Simulation summary

the reaction AlH3(N(CH3)3)* → AlH2(N(CH3)3)* + H* on Mo(110) precovered with 8.0 Cl per nm², 1.12 nm² cell
functional: rev-vdW-DF2
remark: the barrier may be too high, as the path starts above the reactants' lowest state; the saddle has no imaginary mode on a rigid slab; the layer rearranges into a higher form than its reference, and a lower one may exist
breaking Al-H bond distance at the TS: 2.13 angstrom
net adsorbate charge at the transition state from Bader analysis: 0.40 e
zero-point energy contribution to the forward activation barrier: -0.10 eV

Al on In's site with added H near the interface of amorphous HfO2 on amorphous In2O3, 3.0 Å into the amorphous In2O3 from interface 1
functional: HISS
remark: one site in one model; its depth differs with its charge; not checked against measurements
energy required to remove the H atom to a free atom, with the Fermi level at the VBM of amorphous In₂O₃: 6.22 eV
energy gain on capture of a free H atom (positive if bound), Fermi level at the centre of the a-In₂O₃ gap: 4.74 eV

α-GaN, B_{Ga}-As_{N} associate, charge +1, spin 1/2, about Cs symmetry, nucleus: As with 1 B at 2.22 Å and 3 Ga at 2.30 to 2.31 Å, part of the defect and with the most spin
functional: DD-PBE0 on HSE06 geometries
remark: the isotropic part lacks core polarization
⁷⁵As isotropic hyperfine coupling constant a_iso: 107 MHz
b(⁷⁵As) (anisotropic hf term, A∥ = a + 2b): 161 MHz

alpha-Al₂O₃, Pdᵢ center, in the lowest-energy configuration along its migration path
functional: PBEsol
remark: not checked against measurements
trace of the relaxation volume tensor for q = +2, EF at the VBM: 17.6 Å^3
relaxation volume in charge state +2 with the Fermi level at the conduction band minimum: 34.0 Å^3

O vacancy near the SiO₂/Si₀.₇₅Ge₀.₂₅(001) interface, with Si₀.₇₅Ge₀.₂₅ strained to Si, 0.9 Å into the Si0.75Ge0.25 from interface 1, total charge 0, reaction: Si-Si + HCl → Si-Cl + H-Si
functional: RPBE + transition-state theory with a kT/h prefactor
remark: one path at one site in one model; an end point may not be fully relaxed; more than one step, with one saddle converged; not checked against measurements
log10(kf/s⁻¹) with zero-point energy correction at 125 °C: 6.4
log10(kf/s⁻¹) with zero-point energy correction at 400 °C: 9.3
log10 of the ZPE-corrected reverse rate constant in s⁻¹ at 125 °C: -4.2
log10 of the ZPE-corrected reverse rate constant in s⁻¹ at 400 °C: 3.0

the aqueous oxidation of the Ge-Si bond of GeH2F-SiH3 (a cluster model of SiGe) by peracetic acid, 3 further explicit waters, etchant at 1 mol/L, multistep oxidation
functional: r2SCAN-D4/SMD//B3LYP-D4
remark: this method missed its lab check; ωB97M-V's barriers for Ge and SiGe are far above those from measured etch rates
Gibbs free energy barrier at 25 °C (largest rise from the reactants or any preceding minimum): 77.4 kJ/mol
base-10 logarithm of the per-bond Eyring rate in s⁻¹ at 25 °C and an etchant concentration of 1 mol L⁻¹: -0.8

W on the Si site at the (114)[11̄0] symmetric tilt grain boundary in C11b MoSi₂, Γ = 1/0.81 atoms/nm²
functional: r2SCAN
remark: not checked against measurements; the fracture surfaces are metastable; the host has moments that may be an artifact
solute-induced change in the work of separation per solute atom in the Rice-Wang model, lowest-energy site on either fracture surface (negative = embrittling): 0.52 eV
change in work of separation per unit area (solute at its most stable site on either fracture surface): 0.10 J m⁻²
energy to transfer the solute from a substitutional site in bulk MoSi₂ to its most stable site on either fracture surface: -2.34 eV

amorphous Si2N2O with 1.7 NH2, 3.4 OH and 3.4 NH per nm², reaction NH2* + H2S → SH* + NH3 (surface group's replacement), simulation box cross-sectional area: 1.18 nm2
functional: r2SCAN+rVV10
remark: one patch of a glass that a learned potential made
TS bond length of the new H-N bond: 1.04 angstrom
TS bond length of the new Si-S bond: 3.04 angstrom
TS bond length of the scissile S-H bond: 2.34 angstrom
TS bond length of the scissile Si-N bond: 1.84 angstrom

Ruddlesden-Popper-type Ba₄Hf₃O₁₀, (001) film at -2% biaxial strain, space group Cmce, the ideal Ruddlesden-Popper cell's axes a ≤ b, single domain at 0 K and fixed strain
functional: LDA
remark: not checked against measurements
through-thickness large-signal dielectric constant κ for a ±1 MV/cm field swing: 27.0
electric-field-induced polarisation normal to the film plane at 1 MV/cm: 2.30 μC/cm²
out-of-plane energy storage density at 1 MV/cm: 1.15 J/cm³

CZr in Fm3̄m, migration of the F interstitial, ground state F on a C site with the C atom pushed out, 1 bar F₂, dilute limit, no compound formation
functional: r2SCAN+rVV10 + harmonic transition-state theory on rescaled r2SCAN geometries and vibrations
remark: not checked against measurements; reaching this path from the most stable site may cost more; beyond the dilute limit, so only a formal value
log10 P (permeability in atoms/m/s, T = 100 °C): -13.0
log10 P (permeability in atoms/m/s, T = 400 °C): 0.9
log10 P (permeability in atoms/m/s, T = 800 °C): 7.4

In₂O₃ in the amorphous state, O atom (bonded to 4 In; to 3 In without the defect; 2.72 Å from the defect) at an O vacancy (charge 0; the missing O was bonded to 3 In; nearest metals In at 1.9 Å, In at 2.0 Å, In at 2.3 Å, In at 2.5 Å and In at 3.4 Å)
functional: HSE06 on r2SCAN geometries
remark: such values missed their lab check; a learned potential made the glass; it may ionize in a larger cell; includes a lasting rearrangement of the glass
C_Q(¹⁷O): 4.23 MHz

monoclinic O₂Zr in P2₁/c, Hᵢ-La_{Zr} associate, q = +1, S = 1/2, approximately C1 symmetry
functional: PBEsol on HSE06 geometries
remark: a lower, rearranged state exists
sum of H atomic spin populations: 0.00 electrons
sum of La atomic spin populations: 0.03 electrons
sum of O atomic spin populations: 0.99 electrons
sum of Zr atomic spin populations: -0.02 electrons